* bare amorphous HfO2, S atom (in SH; bonded to H, and to Hf of the surface; accepting an H bond from O) of reacted H2S (split into SH (on Hf) and H (on O)), coverage 0.84 per nm²: r2SCAN ΔSCF on r2SCAN+rVV10 geometries (remark: its lab check passed, but had no case like this; one small patch, and a learned potential made the glass; other products may be lower) S 2p3/2 core-level binding energy (CLBE, from the surface's pre-adsorption vacuum level, aligned to one measured peak) 166.90 eV